Calculated properties

1. YTa2NbO6 (Ama2, no. 40): r²SCAN LTC in the direction of easiest heat flow at 300 K from the phonon Boltzmann equation at the r2SCAN level 29.34 W/m·K
2. Cd2ZnBe7Te10 (C2): r²SCAN+rVV10 LTC in the direction of easiest heat flow at 300 K from the phonon Boltzmann equation at the r2SCAN level 9.41 W/m·K
3. CdZnAs4 (F222), temperature: 300: r²SCAN+rVV10 LTC in the direction of easiest heat flow at 300 K from the phonon Boltzmann equation at the r2SCAN level 4.90 W/m·K, average lattice thermal conductivity κ_L at 300 K without isotope scattering (Boltzmann transport equation, r2SCAN) 3.96 W/m·K, four-phonon scattering rate of heat-carrying phonons normalized to their total rate at 300 K (Boltzmann equation, r2SCAN functional) 7.7 %, phonon mean-free-path at a normalised accumulated thermal conductivity of 0.5 at 300 K (Peierls–Boltzmann equation, r²SCAN) 70.4 nm, r2SCAN-BTE κ_l ∥ a at 300 K 3.57 W/m·K, lattice thermal conductivity along the b axis at 300 K (BTE, r2SCAN) 3.31 W/m·K
4. Pb7Bi4Te13 (P-1, no. 2), temperature: 300: r²SCAN+rVV10 LTC in the direction of easiest heat flow at 300 K from the phonon Boltzmann equation at the r2SCAN level 0.73 W/m·K, average lattice thermal conductivity κ_L at 300 K without isotope scattering (Boltzmann transport equation, r2SCAN) 0.65 W/m·K, four-phonon scattering rate of heat-carrying phonons normalized to their total rate at 300 K (Boltzmann equation, r2SCAN functional) 9.0 %, phonon mean-free-path at a normalised accumulated thermal conductivity of 0.5 at 300 K (Peierls–Boltzmann equation, r²SCAN) 20.9 nm, r2SCAN-BTE κ_l ∥ a at 300 K 0.68 W/m·K, lattice thermal conductivity along the b axis at 300 K (BTE, r2SCAN) 0.62 W/m·K